DFT results

[TeOF(OH)4]⁻ dissolved in water, geometry: octahedral, multiplicity: 1
functional: ωB97M-V/SMD//B3LYP-D4 with no outer waters
Wiberg bond order from Te to F: 0.40
Wiberg bond order from Te to oxo: 0.94
lowest Wiberg bond order from Te to hydroxide: 0.56
highest Wiberg bond order from Te to hydroxide: 0.60